Simulation summary

amorphous WO₃ surface bearing 4.1 OH groups per square nanometer, a model of the native oxide on W metal, full inhibitor layer of aniline (bound by aniline + OH* → C6H6N* + H2O), 1.46 nm² cell, 2.7 molecules per nm²
functional: r2SCAN+rVV10
remark: one patch of a glass that a learned potential made; this layer may not form
mean length of the N-W bonds to the surface: 1.97 Å
mean Bader charge of a molecule's largest adsorbed fragment: -0.31 e
change in the cell's dipole moment from the uninhibited surface (positive if its positive end points outward): 0.84 e Å